- NbV3O8 [C2/m]: MACE-MPA-0 (machine-learned potential) average volume per atom 11.0 Å3/atom
- ordered Ge0.5Si0.5O2 [#216]: PBE heat of formation -2.01 eV atom⁻¹
- tungsten(IV) selenide, sheet, using the WS2 cell parameters: PET-OMAD-S (machine-learned potential) (remark: without LO-TO splitting) highest Γ-point phonon frequency 313 cm-1
- TiSiO4 [Pmma], +1.5% biaxial strain in the (001) plane: PET-OMat-S (machine-learned potential) average volume per atom 21.0 Å3/atom
- Sn3S2Se4, sheet: HSE06 calculated band gap 1.60 eV
- CrMo3O12 [Pm], on the lattice of WMo3O12: r²SCAN+rVV10 (remark: doubtful) calculated band gap 1.16 eV
- sudburyite (PdSb) [P63/mmc]: PBE resistivity–mean free path product in the basal plane 10.06 10⁻¹⁶ Ω m², (ρλ)_c 10.78 10⁻¹⁶ Ω m²
- PtNiAl2 [#31], under biaxial strain of -1% in the (100) plane: SevenNet-0 (machine-learned potential) energy relative to the unstrained structure 1.358 meV atom⁻¹, mean in-plane stress σ_∥ (positive = tensile) -1.569 GPa